Computed values

defect complex of an oxygen vacancy and an added nitrogen atom near the a-HfO2/a-InGa3Zn2O8 heterointerface (d_int = 1.4 Å (in a-InGa3Zn2O8, from interface #1)) was studied in r2SCAN (remark: one site in one model; the glass itself may hold the carrier; the defect moves or rebonds away from this site; a nearby site is lower; a lower state of another sort isn't counted; includes a wider rearrangement of the stack; an unsure charge correction; the same calculation in HSE06 missed its lab check), where its (+3/+1) charge transition level above the a-InGa3Zn2O8 VBM equals 1.63 eV.

Cu on Ga's site near the interface of amorphous Al2O3 on amorphous InGa3Zn2O8 (0.4 Å into the amorphous InGa3Zn2O8 from interface 1, at a site bonded to 4 O) was studied in r2SCAN (remark: one site in one model; a metastable level in HSE06; the glass itself may hold the carrier; includes a wider rearrangement of the stack; not converged with the cell's size; its depth differs with its charge), where its (+3/+2) charge transition level above the a-InGa3Zn2O8 VBM equals 0.26 eV, its (+3/0) charge transition level above the a-InGa3Zn2O8 VBM equals 0.12 eV and its (+2/+1) charge transition level above the a-InGa3Zn2O8 VBM equals 0.92 eV.